Calculations on ordered Hf0.5Ti0.5F3 (space group Fm-3m) with r2SCAN+U yield a volume of 17.6 Å³ per atom.
With r2SCAN+rVV10, we obtain for MnFeTe2 (111) (space group Pmma) (remark: perhaps lowered by a distortion) a surface energy of 0.38 J/m².
Calculations on InSbO3 (space group P21/c) with r2SCAN+rVV10 yield a calculated band gap of 2.38 eV.
Calculations on Mn4Co8Si3B (space group Pm-3m) with r²SCAN yield a bulk modulus of 244 GPa.
Calculations on the (110) surface of Cr6Co3NiSi2C2 (space group Ima2) with r²SCAN yield a surface energy of 2.38 J/m².
With r²SCAN, we obtain for NiMnTi2N4 (space group P3m1) a density of 5.31 g/cm³, an energy above competing phases of 129 meV/atom, a cohesive energy of 5.57 eV/atom and a states at Fermi level of 0.11 per eV per atom.
Calculations on ZnB4Sb3 (space group P-1) with r2SCAN+rVV10 yield a formation energy of 0.03 eV per atom.
Calculations on Zr2PtSb4 (space group P21/m) with r2SCAN+rVV10 yield a formation energy of -0.68 eV per atom.